Computed values

## B1 In1 P2 (space group R3m)
r2SCAN results
remark: doubtful: the gap is so narrow that the bands may be crossed or inverted
computed smallest direct gap: 0.489 eV